Calculated properties

ordered Mg<sub>0.5</sub>Zn<sub>0.5</sub>O [R-3m], neutral O vacancy (VO) (next to 6 Mg), 32-atom cell, from the pure elements; vdW-DF-C09 (remark: doubtful: it includes the strain energy of another functional's geometry); formation enthalpy 7.4 eV
YSn<sub>3</sub> [Pm-3m], (111) facet, 10.6 Å film; r2SCAN meta-GGA (remark: doubtful: it includes the strain energy of another functional's geometry); surface energy per unit area 0.4 J m⁻²